AmFeBaNaO6 [F-43m, No. 216]; HSE06 hybrid DFT; calculated E_g^dir 1.79 eV
MnSr2Te3 [Pnma, No. 62]; r2SCAN+rVV10 shifted to the HSE06 gap; refractive index n (λ → ∞) 2.53; high-frequency relative permittivity 6.39; n(589 nm) 2.78; double refraction at long wavelengths 0.013; optical birefringence at 589 nm 0.017; energy at which direct absorption first reaches 1 per micrometre 2.56 eV
RuCeAsO [P4/nmm, No. 129]; r2SCAN meta-GGA; average Bader volume per Ce atom 18.1 Å3; average Bader volume per Ru atom 17.6 Å3; average Bader volume per As atom 20.3 Å3; average Bader volume per O atom 12.7 Å3
Sc2CuCsS4 [Cmcm, No. 63]; r2SCAN meta-GGA; atomic volume 21.9 Å³/atom
C15H14N2O2S [P-1, No. 2]; r2SCAN+rVV10; energy above the convex hull 201 meV atom⁻¹; cohesive energy (E_coh) 5.03 eV atom⁻¹; density ρ 1.43 g/cm³
SnAu2Te3 [Imm2, No. 44]; r2SCAN+rVV10; interband part of Im ε(ω) at a photon energy of 0.5 eV 18; interband part of Im ε(ω) at a photon energy of 0.75 eV 15; interband part of Im ε(ω) at a photon energy of 1 eV 15; interband part of Im ε(ω) at a photon energy of 1.25 eV 13; interband part of Im ε(ω) at a photon energy of 1.5 eV 9.9; interband part of Im ε(ω) at a photon energy of 2 eV 8.3
ThSi [Pnma]; r2SCAN meta-GGA; lightness (L*) 80; redness (a*) 0.00; CIELAB b* 7; CIELAB chroma 7
Bi4Zr3Hf [Pmmn, No. 59]; r2SCAN+rVV10; calculated band gap 0.00 eV